Rb2TlV2F7 (I4/mmm, tetragonal) by DFT-HSE06 → sizes of the largest moments within atomic spheres (V) 2.27 μB
Sr2NiO3Cl (P4/nmm, tetragonal) by DFT-HSE06 → sizes of the largest moments within atomic spheres (Ni) 1.12 μB, sizes of the largest moments within atomic spheres (O) 0.12 μB
CoIrO4 (Cmmm, orthorhombic) by DFT-HSE06 → sizes of the largest moments within atomic spheres (Co) 3.04 μB, sizes of the largest moments within atomic spheres (Ir) 0.72 μB
Ba2Cu(OH)6 (P21/c) by DFT-HSE06 → sizes of the largest moments within atomic spheres (Cu) 0.74 μB
Cu2CrTi3(PO4)6 (R3) by DFT-HSE06 → sizes of the largest moments within atomic spheres (Cr) 2.42 μB, sizes of the largest moments within atomic spheres (Cu) 0.53 μB
LiNpVO6 (P-1, triclinic) by DFT-HSE06 → sizes of the largest moments within atomic spheres (Np) 0.81 μB
Co3Cr4(PO4)6 (P-1, triclinic) by DFT-HSE06 → sizes of the largest moments within atomic spheres (Co) 2.63 μB, sizes of the largest moments within atomic spheres (Cr) 2.40 μB
Ag2FeScO4 (P-3m1, trigonal) by DFT-HSE06 → sizes of the largest moments within atomic spheres (Fe) 4.07 μB